Simulation summary

4H-silicon carbide, interstitial C neighboring B incorporated on the C sublattice, 4H polytype, charge 0, spin 1/2, on the quasi-cubic site of C, about Cs symmetry, nucleus: C with 4 Si at 1.84 to 1.91 Å, 2.62 Å from the atom with the most spin, mean of 2 alike
functional: DD-PBE0 on HSE06 geometries
remark: this charge is never the stable one
isotropic ¹³C hyperfine coupling constant: 19.4 MHz
¹³C anisotropic hyperfine parameter b (A∥ = a + 2b): 2.72 MHz
integrated spin magnetization in the atom's Voronoi volume: 0.027 electrons